Simulation summary

Within PET-OMAD-S (machine-learned potential), SrPb3S2Se2 in R-3m is found to have a mean atomic volume of 27.5 Å3/atom.